{"formula": "Si(100)-(2×1), with one Br on each dimer atom", "case": "one impact of a neutral 5 eV Cl atom, incident along the normal, aimed at a point 0.1 Å from the highest Si atom, on a line that passes 0.77 Å from Br 2.1 Å above the top and 0.10 Å from Si at the top, slab at 0 K", "xc": "r2SCAN molecular dynamics", "remark": "not checked against measurements; one trajectory, not a mean", "number of substrate bonds left broken": 0.00}
{"formula": "Al2O3 on the In-terminated InP(001) surface", "case": "O atom (bonded to 2 Al at 1.76 Å and 1 In at 2.15 Å; 4.3 Å from the defect's centre; 1.3 Å into the amorphous Al2O3 from the interface) at an In dangling bond (backed by two P and one O) (charge 0; spin moment 1 μB; 0.4 Å into the InP from the interface) in a stack", "xc": "PBEsol ΔSCF on HSE06 geometries", "remark": "atoms' shifts narrowly missed their lab check; one small model of the interface; the mean of any spin-split line", "XPS binding-energy shift of O 1s from the same atom's defect-free value [eV]": 0.03}